DFT results

r2SCAN+U+rVV10 predicts that CsTl2MoCl6 (P2_1/c) has an occupation n_5p per Cs atom of 6.0, a Cs 5p-band center vs. VBM (occupied states) of -7.50 eV, an occupation n_6s per Tl atom of 1.9, a Tl 6s-band center vs. VBM (occupied states) of -3.63 eV, an occupation n_6p per Tl atom of 0.8 and an occupation n_4d per Mo atom of 4.5.